optB88-vdW run on hexagonal HfZr (P-6m2), neutral Zr-site vacancy, 36-atom cell, Hf-rich (remark: doubtful: it includes the strain energy of another functional's geometry) finished: defect formation energy = 2.05 eV
PBEsol run on In3GaAl2As6 (P3m1), neutral Al vacancy (site 2 of 2), 36-atom cell, from the pure elements (remark: doubtful) finished: defect formation energy = 2.89 eV
HSEsol run on tetragonal AgInSe2, neutral Se-on-Ag antisite, 32-atom cell finished: net spin moment of the cell = 1 μB, largest spin moment on one atom = 0.362 μB
SCAN run on ε-FeSi (P213), (001) surface, 4.4 Å film (remark: doubtful) finished: work function = 4.75 eV
PBE0@PBE run on tetragonal PbSnSe2 (P4/nmm), (100) face, 4.3 Å film finished: calculated smallest direct gap = 2.661 eV
r2SCAN run on vacancy-ordered double perovskite Cs2MoCl6 (remark: doubtful) finished: density of states within about 0.4 eV of the Fermi level = 0.416 states/eV per atom, spin polarisation near the Fermi level = 100 %
PBE run on tetragonal Ti2CN (P4/mmm), (110) face, 8.6 Å film finished: mean distance to the nearest neighbour = 2.076 Å, distance between the film's outermost nuclei = 6.565 Å, shortest distance between two atoms = 1.985 Å
LDA run on fcc Ni, (311) face, 11.4 Å film finished: density of states within about 0.2 eV of the Fermi level = 1.720 states/eV per atom, spin polarisation near the Fermi level = -77.72 %, largest spin moment on one atom = 0.691 μB
PBEsol run on ZnGeO3 ilmenite, (11-20) face, 7.5 Å film finished: mean distance to the nearest neighbour = 1.879 Å, distance between the film's outermost nuclei = 6.667 Å, shortest distance between two atoms = 1.799 Å
r2SCAN run on tetragonal In3PAs2 (I-4m2) finished: hole mass (harmonic mean over directions) = 0.071 m_e
PBE run on tetragonal KLi2PS4 (I-42m) finished: lattice constant a = 6.509 Å, lattice constant c = 8.273 Å, density = 2.011 g/cm³, mean distance to the nearest neighbour = 2.318 Å, shortest distance between two atoms = 2.063 Å
r2SCAN run on SnGeSeTe (R3m), (11-20) surface, 4.2 Å film finished: mean distance to the nearest neighbour = 2.675 Å, distance between the film's outermost nuclei = 2.007 Å, shortest distance between two atoms = 2.598 Å
PBE run on monoclinic CdZnAl4O8 (C2/m) finished: volume = 10.4 Å³ per atom
PW91 run on monoclinic BaMgF2Cl2 (Cm), O replacing Cl (site 2 of 4), 1 in 8 finished: net spin moment of the cell = 1 μB, largest spin moment on one atom = 0.787 μB
PBEsol run on H2CdO2 (P-3m1), sheet, 3 layers finished: ionization potential = 4.28 eV
r2SCAN run on InGaSb2 (P3m1), (11-20) surface, 4.5 Å film finished: ionization potential = 5.29 eV